[PBE0-D3(BJ)//ωB97X-D3(BJ)] gaseous C5F10O, name: perfluoro(3-methyl-2-butanone): vertical ionisation energy (VIE) = 11.50 eV, adiabatic ionization energy (AIE) = 10.95 eV